## polar o-phase of ZrO₂ (Pca2_1) with Ge substituting 6.25% of the cations and 1.56% of the O sites left vacant without charge compensation, stress-free, Zr₃₀Ge₂O₆₃ SQS supercell, one configuration
LDA results
remark: not checked against measurements
lattice constant a: 5.223 Å
lattice constant b: 5.004 Å
lattice constant c: 5.035 Å

## bare m-ZrO₂(-111), etch step CF3I(g) → CF3 (on 1 O and 1 Zr) + I (on 2 Zr) (CF3I breaking its C-I bond), computational cell spanning 1.33 nm² in the surface plane
rev-vdW-DF2//r2SCAN+rVV10 results
remark: not checked against measurements
adsorption energy before reaction (negative if bound): -0.59 eV
reaction energy (from the separated reactants to the product): -2.54 eV

## Ni–Lu pair (neutral atoms, isolated), lowest electronic state found, unrestricted calculation
scalar-relativistic ωB97M-V results
remark: unlike r2SCAN's
net number of unpaired spins (0.4 Å apart): 3
net number of unpaired spins (0.8 Å apart): 1

## 3R-molybdenum disulfide, Ruᵢ
r2SCAN+rVV10 with HSE06 band edges results
remark: a lower state may be missing; a charge may not be stable
zero phonon line (electron capture at charge +1): 0.83 eV
relaxation energy (electron capture at charge +1): 0.08 eV
emission width at 300 K (electron capture at charge +1): 0.15 eV